orthorhombic BaSrGe in Pnma, No. 62 was studied in HSE, where its calculated energy band gap equals 0.3 eV. rhombohedral Dy₆ReO₁₂ in R3̄, No. 148 was studied in HSE (remark: 4f levels left out), where its calculated Eg^dir equals 1.64 eV. rhombohedral Sc₂GaS₄ in R3̄m, No. 166 was studied in r²SCAN, where its D_calc equals 2.76 g/cm3 and its formation energy ΔEcp relative to the most competing phases equals 143 meV atom⁻¹. Within r2SCAN+rVV10, cubic Cs₂HgSbCl₆ in Fm3̄m, No. 225 (wavelength: 633, thickness: 10) is found to have an a* value of -14, a CIE b* of -10, a C* of 17, an integrated solar absorptance A_sol of an optically flat surface of 77 %, a visible light transmittance of a film 10 nm thick of 81 % and a width of the hyperbolic energy window of 0.00 eV.